Calculated properties

GeMoO$_4$ (space group P$\bar{1}$) by r2SCAN → crystal density 6.41 g/cm3, cohesive energy per atom 5.40 eV/atom
Mg3MoN4 (space group C2/m) by r2SCAN → crystal density 4.48 g/cm3, cohesive energy per atom 4.61 eV/atom
In2Si (space group Fm-3m) by r2SCAN → crystal density 5.66 g/cm3, energy relative to competing phases 246 meV/atom, cohesive energy per atom 2.91 eV/atom, D(E$_F$) 0.23 per eV per atom
Ga$_2$GeO$_5$ (space group P2/m) by r2SCAN → crystal density 5.79 g/cm3, energy relative to competing phases 9 meV/atom, cohesive energy per atom 4.95 eV/atom [experiment: Ga2GeO5 (Pnnm): density 4.98 g/cm³]